We ran DFT-PBE on InScAlN3 (Cm) and found that its electron band mass is 0.23 m₀.